I41/amd LuPO4(100) on P63mc InN(10-10)
functional: r2SCAN+rVV10 with HSE06 band edges
valence-band offset (film minus the substrate): -2.82 eV
conduction-band offset (film minus the substrate): 4.78 eV

MgAl2C2(0001) (P-3m1)/SiS2(010) (Ibam) heterointerface
functional: r2SCAN+rVV10 with HSE06 band edges
valence-band offset (film minus the substrate): 3.33 eV
conduction-band offset (film minus the substrate): 1.98 eV

HfO2(110) (Fm-3m)/CsS(101) (Immm) heterointerface, lattice match 2
functional: r2SCAN+rVV10 with HSE06 band edges
valence-band offset (film minus the substrate): -0.650 eV
conduction-band offset (film minus the substrate): 2.08 eV

RbCl(100) (Fm-3m)/Y2SiO5(10-1) (C2/c) heterointerface
functional: r2SCAN+rVV10 with HSE06 band edges
valence-band offset (film minus the substrate): -0.930 eV
conduction-band offset (film minus the substrate): -1.20 eV

Pm-3m RbCaF3(100) on Cmce Ba2PdF6(100)
functional: r2SCAN+rVV10 with HSE06 band edges
valence-band offset (film minus the substrate): -3.30 eV
conduction-band offset (film minus the substrate): 1.39 eV

PbTiO3(100) (Pm-3m)/YNiSb(100) (F-43m) heterointerface
functional: r2SCAN+rVV10 with HSE06 band edges
valence-band offset (film minus the substrate): -2.56 eV
conduction-band offset (film minus the substrate): -0.253 eV

AlGaN2(010) (Pmc21) [wurtzite (10-10)]/AlN(10-10) (P63mc) heterointerface
functional: r2SCAN+rVV10 with HSE06 band edges
valence-band offset (film minus the substrate): 0.377 eV
conduction-band offset (film minus the substrate): -0.879 eV

Fm-3m LiF(100) on P-43m Cu3NbS4(100)
functional: r2SCAN+rVV10 with HSE06 band edges
valence-band offset (film minus the substrate): -4.23 eV
conduction-band offset (film minus the substrate): 5.04 eV

PbF2(110) (Fm-3m)/SrBi2O4(100) (C2/m) heterointerface
functional: r2SCAN+rVV10 with HSE06 band edges
valence-band offset (film minus the substrate): -1.25 eV
conduction-band offset (film minus the substrate): 0.649 eV

TiO2(100) (P42/mnm)/CrSBr(001) (Pmmn) heterointerface, lattice match 2
functional: r2SCAN+rVV10 with HSE06 band edges
valence-band offset (film minus the substrate): -1.29 eV
conduction-band offset (film minus the substrate): 0.349 eV

SrSb2O6(11-20) (P-31m)/ThO2(111) (Fm-3m) heterointerface
functional: r2SCAN+rVV10 with HSE06 band edges
valence-band offset (film minus the substrate): -0.491 eV
conduction-band offset (film minus the substrate): -1.67 eV

NaBr(100) (Fm-3m)/SiC(110) (F-43m) heterointerface
functional: r2SCAN+rVV10 with HSE06 band edges
valence-band offset (film minus the substrate): -1.42 eV
conduction-band offset (film minus the substrate): 1.70 eV

NaCl(100) (Fm-3m)/Sr2Sn(001) (Pnma) heterointerface
functional: r2SCAN+rVV10 with HSE06 band edges
valence-band offset (film minus the substrate): -5.60 eV
conduction-band offset (film minus the substrate): 0.563 eV

Rb2SnCl6(111) (Fm-3m)/Rb2TeCl6(111) (Fm-3m) heterointerface
functional: r2SCAN+rVV10 with HSE06 band edges
valence-band offset (film minus the substrate): -1.25 eV
conduction-band offset (film minus the substrate): -0.550 eV

HfO2(101) (P42/nmc)/ZrO2(101) (P42/nmc) heterointerface
functional: r2SCAN+rVV10 with HSE06 band edges
valence-band offset (film minus the substrate): 0.0764 eV
conduction-band offset (film minus the substrate): 0.688 eV

LiCl(100) (Fm-3m)/Cs2PtCl6(111) (Fm-3m) heterointerface, lattice match 2
functional: r2SCAN+rVV10 with HSE06 band edges
valence-band offset (film minus the substrate): -0.399 eV
conduction-band offset (film minus the substrate): 4.34 eV